{"formula": "WRu6Ti5", "sg": "Cmmm, no. 65", "xc": "MS-PBEl", "E_f [eV/atom]": -0.65}
{"formula": "Pb3CdS4", "sg": "I4/mmm, no. 139", "xc": "MACE-MPA-0 (machine-learned potential)", "E_f [eV/atom]": -0.50}